With ωB97M-V/SMD//B3LYP-D4 with no outer waters, we obtain for the HfCl4(OH)2²⁻ ion in water solution (singlet with an octahedral ligand arrangement) a lowest Hf–Cl Wiberg bond index of 0.60, a largest Hf–Cl Wiberg bond order of 0.63 and a Hf–hydroxido Wiberg BO of 0.82.